Calculated properties

crystal, space group, case, functional, E_surf [J m-2]
VMnO2, R-3m, (0001) slab, r2SCAN+U, 1.4